Computed values

crystal	system	theory	remark	result
gaseous Mg(SiH3)2	name: bis(silyl)magnesium	ωB97M-V without VV10//ωB97X-D3(BJ)	not checked against measurements	electronic contribution to the mean static polarizability 15.6 Å3
initially bare wurtzite ZnO(10-10), after replacing 6.0 O per nm² by 2 Cl each	reaction O(surface) + 2 HCl(g) → 2 Cl(surface) + H2O(g), 1.34 nm² cell	HSE06//r2SCAN+rVV10	not checked against measurements	mean reaction energy between zero coverage and this coverage -2.11 eV; ΔE_r averaged over the coverage interval starting at 4.5 nm⁻² and ending at this coverage -1.92 eV
gas-phase dissociative ionization e⁻ + RuEt(CO) → Ru(CO)⁺ + C2H5 + 2 e⁻	-	CCSD(T)//ωB97X-D3(BJ)	not checked against measurements; a large triples correction	thermochemical threshold E_th(0 K) 10.10 eV
Cl-covered Ag(100) at a coverage of 18.1 Cl atoms/nm², starting from the clean surface	reaction Cl(g) → Cl(surface), in-plane supercell area: 1.33 nm2	RPBE//r2SCAN+rVV10	r2SCAN+rVV10 missed its lab check; a rebuilt layer, which a real surface needn't reach	mean reaction energy between zero coverage and this coverage -2.28 eV